Calculated properties

formula & symmetry & theory & result \\
\hline
Sc₈SiSe₄S₃ & #166 & r2SCAN & interband ε_2 at 3 eV 4.4; interband ε_2 at 5 eV 8.1 \\
PdIn₆Bi₂ & #189 & r2SCAN+rVV10 & interband ε_2 at 0.5 eV 99; interband ε_2 at 0.75 eV 87; interband ε_2 at 1 eV 81; interband ε_2 at 1.25 eV 65; interband ε_2 at 1.5 eV 43; interband ε_2 at 2 eV 31 \\
Zr2WB6 & P6/mmm & r2SCAN & interband ε_2 at 0.5 eV 56; interband ε_2 at 0.75 eV 35; interband ε_2 at 1 eV 29; interband ε_2 at 1.25 eV 26; interband ε_2 at 1.5 eV 18; interband ε_2 at 2 eV 13 \\
HfTiNbAu & P4mm & r2SCAN & interband ε_2 at 3 eV 14; interband ε_2 at 5 eV 8.4 \\
BaRuGaP & #129 & r2SCAN & interband ε_2 at 0.5 eV 20; interband ε_2 at 0.75 eV 28; interband ε_2 at 1 eV 23; interband ε_2 at 1.25 eV 20; interband ε_2 at 1.5 eV 17; interband ε_2 at 2 eV 9.6 \\
Sc₂ZrAlN & #123 & r2SCAN & interband ε_2 at 3 eV 15; interband ε_2 at 5 eV 5.4 \\
ScZrSnC & #186 & r2SCAN & interband ε_2 at 3 eV 12; interband ε_2 at 5 eV 8.6 \\
BiHfGe₂O₈ & #119 & r2SCAN & interband ε_2 at 0.5 eV 0.00; interband ε_2 at 0.75 eV 0.00; interband ε_2 at 1 eV 0.00; interband ε_2 at 1.25 eV 0.00; interband ε_2 at 1.5 eV 0.06; interband ε_2 at 2 eV 1.3 \\
Pd7GeSb2 & I4/mmm & r2SCAN & interband ε_2 at 3 eV 10; interband ε_2 at 5 eV 6.3 \\
WRu₅Ga₄ & #123 & r2SCAN & interband ε_2 at 3 eV 16; interband ε_2 at 5 eV 10 \\
CsCl-type TiRu & - & r2SCAN & interband ε_2 at 0.5 eV 10; interband ε_2 at 0.75 eV 16; interband ε_2 at 1 eV 15; interband ε_2 at 1.25 eV 15; interband ε_2 at 1.5 eV 19; interband ε_2 at 2 eV 38 \\
Ni₃Cu₂ & #166 & r2SCAN & interband ε_2 at 0.5 eV 114; interband ε_2 at 0.75 eV 62; interband ε_2 at 1 eV 44; interband ε_2 at 1.25 eV 34; interband ε_2 at 1.5 eV 25; interband ε_2 at 2 eV 18 \\